Within r²SCAN, Au-197 Moessbauer spectrometry of SnAu3Ag7 (P3m1, no. 156) is found to have a quadrupole splitting (QS) at the Au site of 1.34 mm/s, a main component V_zz of the EFG tensor at Au of 11.3 ×10²¹ V/m² and a (V_xx − V_yy)/V_zz at the Au site of 0.85.